Formula & Symmetry & System & Method & Remark & Result \\
\hline
ordered Ti$_{0.5}$Zr$_{1.5}$Cu & P4mm, no. 99 & - & DFT (r2SCAN) & - & density of states N(E) averaged over approximately E$_F$ ± 0.4 eV 0.715 states/eV per atom; max. Γ phonon freq. (computed cell) 257.4 cm-1 \\
ZrSc$_2$Ba$_3$O$_9$ & P-3m1, no. 164 & - & AM05 & - & density of states N(E) averaged over approximately E$_F$ ± 0.4 eV 0.816 states/eV per atom \\
Al$_6$Ti$_3$ZrHf$_2$ & C2/m, no. 12 & - & LAK & - & density of states N(E) averaged over approximately E$_F$ ± 0.4 eV 0.721 states/eV per atom \\
AgMnSc$_2$C & P4/mmm, no. 123 & - & DFT (PBEsol) & - & density of states N(E) averaged over approximately E$_F$ ± 0.4 eV 0.731 states/eV per atom; shear modulus (VRH average) 70.82 GPa; polycrystalline Young's modulus (Hill) 176.6 GPa; highest spin magnetic moment among all atomic sites 2.067 μ_B; Poisson's ratio (Voigt–Reuss–Hill average) 0.246; polycrystalline longitudinal elastic wave velocity v$_l$ 6.082 km s⁻¹ \\
Hf3TaPd2Sb6 & Fmm2 & - & DFT (PBEsol) & - & density of states N(E) averaged over approximately E$_F$ ± 0.4 eV 0.545 states/eV per atom; shear modulus (VRH average) 42.21 GPa; polycrystalline Young's modulus (Hill) 113.4 GPa; max. Γ phonon freq. (computed cell) 203.4 cm-1; mixing energy relative to Ta$_2$PdSb$_3$ and Hf$_2$PdSb$_3$ in the P-4m2 structure 3.425 meV/atom; Poisson's ratio (Voigt–Reuss–Hill average) 0.344 \\
AuNb$_4$ & Fmmm, no. 69 & - & BEEF-vdW & - & density of states N(E) averaged over approximately E$_F$ ± 0.4 eV 0.998 states/eV per atom \\
In$_3$Pt$_2$Pd & P-3m1, no. 164 & - & DFT (PBEsol) & - & density of states N(E) averaged over approximately E$_F$ ± 0.4 eV 0.359 states/eV per atom; shear modulus (VRH average) 20.34 GPa; polycrystalline Young's modulus (Hill) 58.27 GPa; max. Γ phonon freq. (computed cell) 154.1 cm-1; mixing energy relative to PdIn and PtIn in the Pm-3m structure -17.02 meV/atom; Poisson's ratio (Voigt–Reuss–Hill average) 0.432 \\
W$_2$PbBaO$_6$ & Fm-3m, no. 225 & - & MS0 & - & density of states N(E) averaged over approximately E$_F$ ± 0.4 eV 0.382 states/eV per atom \\
GaAgZr & Amm2, no. 38 & - & r2SCAN+SOC & - & density of states N(E) averaged over approximately E$_F$ ± 0.4 eV 0.575 states/eV per atom \\
paramontroseite VO$_2$ & - & +5.4% shear, axes [001] and [100] & DFT (r2SCAN) & - & density of states N(E) averaged over approximately E$_F$ ± 0.4 eV 0.416 states/eV per atom; spin polarisation near the Fermi level 99.93 %; highest spin magnetic moment among all atomic sites 0.928 μ_B; energy relative to the unstrained structure 4.710 meV/atom; shearing stress 2.595 GPa \\
TiYN$_2$ & C2/m, no. 12 & - & HISS & - & density of states N(E) averaged over approximately E$_F$ ± 0.4 eV 0.244 states/eV per atom \\
Pt3Mg & Pm-3m & - & hybrid DFT (HSE06) & - & density of states N(E) averaged over approximately E$_F$ ± 0.4 eV 0.642 states/eV per atom; max. Γ phonon freq. (computed cell) 283.2 cm-1 \\
AgPtCuAl & Pmmm & - & HISS & - & density of states N(E) averaged over approximately E$_F$ ± 0.4 eV 0.278 states/eV per atom; max. Γ phonon freq. (computed cell) 251.2 cm-1 \\
Ga$_3$Nb$_3$Ti$_3$ZrHf$_2$ & Cmm2, no. 35 & - & BEEF-vdW & - & density of states N(E) averaged over approximately E$_F$ ± 0.4 eV 1.096 states/eV per atom; mixing energy relative to HfTiNbGa and ZrTiNbGa in the P4mm structure 0.288 meV/atom \\
La$_2$Mg$_3$Ba & P4/mmm, no. 123 & - & MS0 & - & density of states N(E) averaged over approximately E$_F$ ± 0.4 eV 0.931 states/eV per atom \\
ZrSnPt3Se10 & P3m1 & at 6 GPa & DFT-LDA & - & density of states N(E) averaged over approximately E$_F$ ± 0.4 eV 0.218 states/eV per atom \\
SnPbCdSe$_2$Te & Imm2, no. 44 & - & DFT (r2SCAN) & - & density of states N(E) averaged over approximately E$_F$ ± 0.4 eV 0.070 states/eV per atom; max. Γ phonon freq. (computed cell) 144.0 cm-1 \\
Ni$_3$Cu & Fmmm, no. 69 & - & hybrid DFT (HSE06) & - & density of states N(E) averaged over approximately E$_F$ ± 0.4 eV 0.372 states/eV per atom; spin polarisation near the Fermi level -40.34 %; highest spin magnetic moment among all atomic sites 0.952 μ_B \\
Ti$_2$Ba$_3$S$_7$ & I4/mmm, no. 139 & - & optPBE-vdW & - & density of states N(E) averaged over approximately E$_F$ ± 0.4 eV 0.259 states/eV per atom \\
Ga$_2$B$_5$N$_6$P & R3m, no. 160 & - & DFT (PBEsol) & - & density of states N(E) averaged over approximately E$_F$ ± 0.4 eV 0.049 states/eV per atom; shear modulus (VRH average) 152.2 GPa; polycrystalline Young's modulus (Hill) 379.6 GPa; elastic modulus C$_{11}$ 427.0 GPa; elastic modulus C$_{12}$ 145.9 GPa; elastic modulus C$_{13}$ 116.5 GPa \\
MnRh2Sn & I4/mmm & - & DFT-LDA & - & density of states N(E) averaged over approximately E$_F$ ± 0.4 eV 0.396 states/eV per atom; highest spin magnetic moment among all atomic sites 3.653 μ_B \\
Sc3Pt2Ga & Immm & - & optB88-vdW & - & density of states N(E) averaged over approximately E$_F$ ± 0.4 eV 0.581 states/eV per atom \\
Au$_3$HgTa$_4$Zr$_4$ & I4mm, no. 107 & - & DFT (PBEsol) & - & density of states N(E) averaged over approximately E$_F$ ± 0.4 eV 0.829 states/eV per atom; shear modulus (VRH average) 57.91 GPa; polycrystalline Young's modulus (Hill) 154.8 GPa; elastic modulus C$_{11}$ 248.0 GPa; elastic modulus C$_{12}$ 89.77 GPa; elastic modulus C$_{13}$ 130.5 GPa \\
Cu$_2$AuPtPd & Cm, no. 8 & - & rev-vdW-DF2 & - & density of states N(E) averaged over approximately E$_F$ ± 0.4 eV 0.622 states/eV per atom; mixing energy relative to Pd$_2$AuCu$_2$ and Pt$_2$AuCu$_2$ in the C2/m structure -0.272 meV/atom \\
LaY3Ag2 & P4/mmm & - & DFT-LDA & - & density of states N(E) averaged over approximately E$_F$ ± 0.4 eV 1.073 states/eV per atom \\
AuAgMgCa & Cm, no. 8 & - & DFT-LDA & - & density of states N(E) averaged over approximately E$_F$ ± 0.4 eV 0.460 states/eV per atom \\
WNbZrN$_3$ & P-3m1, no. 164 & - & vdW-DF & - & density of states N(E) averaged over approximately E$_F$ ± 0.4 eV 0.373 states/eV per atom \\
InRh$_2$Mn & R-3m, no. 166 & - & AM05+SOC & - & density of states N(E) averaged over approximately E$_F$ ± 0.4 eV 0.560 states/eV per atom; highest spin magnetic moment among all atomic sites 3.709 μ_B; largest orbital moment magnitude on any atom 0.029 μ_B \\
Sc6TeSe12 & R-3 & - & DFT (PBEsol) & - & density of states N(E) averaged over approximately E$_F$ ± 0.4 eV 0.237 states/eV per atom \\
Au$_2$BeGeO$_4$ & I-4, no. 82 & - & r2SCAN+D3(BJ)-ATM & - & density of states N(E) averaged over approximately E$_F$ ± 0.4 eV 0.465 states/eV per atom \\
BiRuLa$_3$ & R3m, no. 160 & - & DFT (r2SCAN) & - & density of states N(E) averaged over approximately E$_F$ ± 0.4 eV 0.822 states/eV per atom; max. Γ phonon freq. (computed cell) 208.4 cm-1 \\
SnPdAg & Pmc2$_1$, no. 26 & same cell size and shape as AgInSn & DFT (PBEsol) & doubtful: a control may not isolate what it is meant to, or may not be quite as described & density of states N(E) averaged over approximately E$_F$ ± 0.4 eV 0.467 states/eV per atom; intraband plasma frequency ω$_p$ (isotropic average) 5.064 eV; product of resistivity and electron mean free path, averaged over directions 13.46 10⁻¹⁶ Ω m² \\